We ran PBE+rVV10L on As substituting for Se (site 1 of 3) in SnPtSSe3 [P3m1] (1 in 12) (remark: doubtful: it includes the strain energy of another functional's geometry) and found that its ΔE_sub is 0.50 eV.
When a (1 0 0)-oriented surface of anti-Ruddlesden–Popper Ca4Bi2O (9.4 Å film) is calculated with MACE-MPA-0+D3(BJ) (machine-learned potential), the surface energy is 0.94 J/m^2.
We ran GGA-PBE on the (010) surface of GeSiO4 [Cmmm] (6.1 Å film) and found that its IP is 7.94 eV.
When a (11-20)-oriented surface of Pb1 Se2 Sn1 [R-3m, No. 166] (6.4 Å film) is calculated with PET-OMat-S (machine-learned potential), the surface energy is 0.47 J/m^2.